First-principles data

Calculations on Ta3SbO10 (space group Pm) (-0.8% uniaxial strain along [100]) with HSE06@PBE yield a calculated smallest direct gap of 3.908 eV.